## PbGe [Cm], at 3 GPa
r2SCAN meta-GGA results
density of states within about 0.2 eV of the Fermi energy: 0.170 states/eV per atom

## NbNiPt [#15], ε_biax = +3% in the (001) plane
r2SCAN meta-GGA results
density of states within about 0.2 eV of the Fermi energy: 0.685 states/eV per atom
strain energy E_s: 33.30 meV/atom
direction-averaged in-plane stress σ_ip (positive for tension): 11.50 GPa

## CoGa3Y2 [#8], in the unit cell of Y2CoSn3
N12 results
density of states within about 0.2 eV of the Fermi energy: 0.837 states/eV per atom

## Au2YZn3 [#191]
WC results
density of states within about 0.2 eV of the Fermi energy: 0.421 states/eV per atom

## AlC2Ti5 [#187], in the unit cell of Zr5AlC2
HSE12s results
density of states within about 0.2 eV of the Fermi energy: 0.531 states/eV per atom

## AuGeP2 [#122], in the unit cell of CuGeP2
HSE06 hybrid DFT results
density of states within about 0.2 eV of the Fermi energy: 0.420 states/eV per atom

## Ga3PtSi2Y3 [#189]
WC results
density of states within about 0.2 eV of the Fermi energy: 0.442 states/eV per atom

## AgGaSc2 [#225]
DFT (PBEsol) results
remark: doubtful: the average over energy may be far from the value at the Fermi level itself, and can even change the other way
density of states within about 0.2 eV of the Fermi energy: 0.834 states/eV per atom

## Ga3InSb5Ti [#160]
DFT (PBEsol) results
density of states within about 0.2 eV of the Fermi energy: 0.412 states/eV per atom
degree of spin polarisation around E_F: 82.95 %
maximum local spin moment: 0.813 μB

## Y3AuAl3Si2 [P-62m]
MS-PBEl results
density of states within about 0.2 eV of the Fermi energy: 0.482 states/eV per atom

## Ga2PdRh3 [#10]
HSE06 hybrid DFT results
density of states within about 0.2 eV of the Fermi energy: 0.420 states/eV per atom

## CuSTe2 [#8]
DFT (PBEsol) results
density of states within about 0.2 eV of the Fermi energy: 0.290 states/eV per atom
average band velocity magnitude at E_F: 6.404 10⁵ m/s
Drude plasma energy ħω_p averaged over directions: 3.886 eV
direction-averaged resistivity scaling figure of merit (ρ_0λ): 24.14 10⁻¹⁶ Ω m²

## TiZnBi [I4/mmm], +1.8% shear strain between [110] and [001]
HSE06 hybrid DFT results
density of states within about 0.2 eV of the Fermi energy: 0.414 states/eV per atom
strain energy E_s: 0.924 meV/atom
shear stress component: 0.809 GPa

## CuY3 [#123]
HSE06 hybrid DFT results
density of states within about 0.2 eV of the Fermi energy: 1.009 states/eV per atom
average band velocity magnitude at E_F: 2.846 10⁵ m/s

## Nb2V [#65]
LDA (VWN) results
density of states within about 0.2 eV of the Fermi energy: 1.676 states/eV per atom

## AuPt [#164]
BEEF-vdW results
density of states within about 0.2 eV of the Fermi energy: 0.991 states/eV per atom
average band velocity magnitude at E_F: 4.166 10⁵ m/s
Drude plasma energy ħω_p averaged over directions: 6.176 eV
ab-plane unscreened plasma frequency: 6.460 eV
Drude plasma energy ħω_p along the c axis: 5.565 eV
direction-averaged resistivity scaling figure of merit (ρ_0λ): 8.266 10⁻¹⁶ Ω m²

## HfRuZr4 [#123]
WC+SOC results
density of states within about 0.2 eV of the Fermi energy: 1.075 states/eV per atom

## NbPd [#51]
HSE06 hybrid DFT results
density of states within about 0.2 eV of the Fermi energy: 0.670 states/eV per atom
average band velocity magnitude at E_F: 4.915 10⁵ m/s

## Ti2HfSn [Cmcm]
r2SCAN meta-GGA results
density of states within about 0.2 eV of the Fermi energy: 0.601 states/eV per atom

## Zr2InAl [I-4m2]
SCAN results
density of states within about 0.2 eV of the Fermi energy: 0.503 states/eV per atom
average band velocity magnitude at E_F: 3.284 10⁵ m/s

## Co4FeMn [#156]
LAK results
density of states within about 0.2 eV of the Fermi energy: 0.899 states/eV per atom
degree of spin polarisation around E_F: -72.10 %
maximum local spin moment: 3.524 μB

## MoTa3 [#65]
DFT (PBEsol) results
density of states within about 0.2 eV of the Fermi energy: 1.012 states/eV per atom

## LaCuO3 [R-3c], -2.4% uniaxial strain along [0001]
mBEEF results
density of states within about 0.2 eV of the Fermi energy: 0.259 states/eV per atom
strain energy E_s: 5.337 meV/atom
applied uniaxial stress (σ > 0 for tension): -5.517 GPa

## MgRuSn [#47]
DFT-LDA results
density of states within about 0.2 eV of the Fermi energy: 0.457 states/eV per atom
average band velocity magnitude at E_F: 6.591 10⁵ m/s
shear modulus (VRH average): 57.07 GPa
Young's modulus (Voigt–Reuss–Hill average): 145.6 GPa
Hill-averaged Poisson ratio: 0.276
longitudinal acoustic velocity (polycrystalline average): 5.199 km s⁻¹

## NiZn5 [#155]
r2SCAN meta-GGA results
density of states within about 0.2 eV of the Fermi energy: 0.311 states/eV per atom

## CGeSi2 [#115], at 10 GPa
DFT (PBEsol) results
density of states within about 0.2 eV of the Fermi energy: 0.226 states/eV per atom
average band velocity magnitude at E_F: 5.965 10⁵ m/s
Drude plasma energy ħω_p averaged over directions: 4.206 eV
ab-plane unscreened plasma frequency: 4.689 eV
Drude plasma energy ħω_p along the c axis: 3.017 eV
direction-averaged resistivity scaling figure of merit (ρ_0λ): 18.91 10⁻¹⁶ Ω m²

## orthorhombic PtSi
HSE06 hybrid DFT results
density of states within about 0.2 eV of the Fermi energy: 0.169 states/eV per atom

## LaN2Rh2Sr [#115]
HSE06 hybrid DFT results
density of states within about 0.2 eV of the Fermi energy: 0.260 states/eV per atom
shear modulus (VRH average): 49.93 GPa
Young's modulus (Voigt–Reuss–Hill average): 131.6 GPa
C11: 309.1 GPa
C12: 80.42 GPa
C13: 58.97 GPa

## NiSi2 [#225], ε_biax = -1% in the (001) plane
WC results
density of states within about 0.2 eV of the Fermi energy: 0.295 states/eV per atom
average band velocity magnitude at E_F: 6.510 10⁵ m/s

## In2Rh [#36]
MS-B86bl results
density of states within about 0.2 eV of the Fermi energy: 0.395 states/eV per atom

## NbTe [#187]
HSE06 hybrid DFT results
density of states within about 0.2 eV of the Fermi energy: 0.540 states/eV per atom
average band velocity magnitude at E_F: 5.441 10⁵ m/s

## Al4CuRh3 [#47]
TM results
density of states within about 0.2 eV of the Fermi energy: 0.395 states/eV per atom